Computed values

At the MACE-MPA-0 (machine-learned potential) level, fluorite-type nickel disilicide shows a longitudinal acoustic velocity (polycrystalline average) of 6.984 km/s, a S-wave velocity of the polycrystalline material of 3.250 km/s and a Debye temperature derived from elastic moduli of 458.0 K.

According to PET-MAD-S 1.6+D3(BJ) (machine-learned potential), IrYCa (space group F4̄3m, #216) has a longitudinal acoustic velocity (polycrystalline average) of 3.427 km/s, a S-wave velocity of the polycrystalline material of 1.244 km/s and a Debye temperature derived from elastic moduli of 142.9 K.

According to PBEsol, half-Heusler MgLiAs has a longitudinal acoustic velocity (polycrystalline average) of 5.718 km/s, a S-wave velocity of the polycrystalline material of 3.515 km/s and a Debye temperature derived from elastic moduli of 429.7 K.

At the PET-MAD-S 1.6 (machine-learned potential) level, Al7GaN4P4 (space group P1) shows a longitudinal acoustic velocity (polycrystalline average) of 8.663 km/s, a S-wave velocity of the polycrystalline material of 4.989 km/s and a Debye temperature derived from elastic moduli of 671.5 K.

According to PBEsol, Mo₁₀B₄AsP (space group I422, #97) has a longitudinal acoustic velocity (polycrystalline average) of 6.984 km/s, a S-wave velocity of the polycrystalline material of 3.636 km/s and a Debye temperature derived from elastic moduli of 523.5 K.

At the PBEsol level, FeMnB₃ (space group Cmcm, #63) shows a longitudinal acoustic velocity (polycrystalline average) of 9.093 km/s, a S-wave velocity of the polycrystalline material of 5.279 km/s and a Debye temperature derived from elastic moduli of 891.7 K.

At the PBEsol level, K2AgAuZrTe4 (space group C222) shows a longitudinal acoustic velocity (polycrystalline average) of 2.565 km/s, a S-wave velocity of the polycrystalline material of 1.302 km/s and a Debye temperature derived from elastic moduli of 137.1 K.

At the r2SCAN level, Al₅As₂P₂Sb (space group Imm2, #44) shows a longitudinal acoustic velocity (polycrystalline average) of 6.347 km/s, a S-wave velocity of the polycrystalline material of 3.638 km/s and a Debye temperature derived from elastic moduli of 422.9 K.

At the PBEsol level, Al₅Co₆Ta (space group Cmmm, #65) shows a longitudinal acoustic velocity (polycrystalline average) of 6.436 km/s, a S-wave velocity of the polycrystalline material of 3.493 km/s and a Debye temperature derived from elastic moduli of 509.6 K.

At the PET-MAD-S 1.6 (machine-learned potential) level, BiRu₂Sc (space group Fm3̄m, #225) shows a longitudinal acoustic velocity (polycrystalline average) of 5.051 km/s, a S-wave velocity of the polycrystalline material of 2.898 km/s and a Debye temperature derived from elastic moduli of 372.9 K.

According to PBEsol, MgInBi (space group F-43m) has a longitudinal acoustic velocity (polycrystalline average) of 2.933 km/s, a S-wave velocity of the polycrystalline material of 1.420 km/s and a Debye temperature derived from elastic moduli of 155.3 K.

At the PBEsol level, W₃P₂N (space group R32, #155) shows a longitudinal acoustic velocity (polycrystalline average) of 5.566 km/s, a S-wave velocity of the polycrystalline material of 2.711 km/s and a Debye temperature derived from elastic moduli of 386.0 K.